Calculated properties

rev-vdW-DF2 run on InGaSSe in #160 finished: mean electron mass = 0.11 m_e